Simulation summary

Si, zinc–germanium complex (ZnSi–GeSi), charge -1, spin 1/2, about Cs symmetry, nucleus: Si with 4 Si at 2.36 Å, 5.91 Å from the atom with the most spin, mean of 2 alike by DD-PBE0 on HSE06 geometries (remark: sensitive to the k-mesh) -> net unpaired spin inside the atomic Voronoi polyhedron 0.014 electrons
alpha-quartz SiO2 (No. 154), silicon vacancy defect (VSi), charge -1, spin 1/2, about C1 symmetry, nucleus: Si with 4 O at 1.61 to 1.64 Å, 1.64 Å from the atom with the most spin by r2SCAN on HSE06 geometries (remark: this charge is never the stable one) -> net unpaired spin inside the atomic Voronoi polyhedron -0.003 electrons
4H-SiC (P63mc), In on Si's site, 4H polytype, charge 0, spin 1/2, on the hexagonal site of Si, about C1 symmetry, nucleus: Si with 4 C at 1.86 to 1.89 Å, 5.01 Å from the atom with the most spin by HSE06 -> net unpaired spin inside the atomic Voronoi polyhedron 0.011 electrons, local s-channel spin population (PAW-sphere projection) -0.002 electrons, site-projected net spin of p character (PAW sphere) 0.004 electrons, d-projected spin magnetization within the atom's PAW sphere 0.008 electrons
beta-Si3N4, oxygen dopant on a nitrogen site (ON), charge -2, spin 1/2, on the N site with 3 Si at a mean 1.74 Å, about C1 symmetry, nucleus: Si with 3 N at 1.80 to 1.84 Å, 2.72 Å from the atom with the most spin by PBEsol on HSE06 geometries (remark: this charge is never the stable one) -> net unpaired spin inside the atomic Voronoi polyhedron 0.174 electrons
monoclinic HfO2, hafnium vacancy defect (VHf), charge +1, spin 1/2, about C1 symmetry, nucleus: Hf with 7 O at 2.03 to 2.19 Å, 2.18 Å from the atom with the most spin by r2SCAN on HSE06 geometries (remark: a lower, rearranged state exists; the state is in doubt) -> net unpaired spin inside the atomic Voronoi polyhedron -0.013 electrons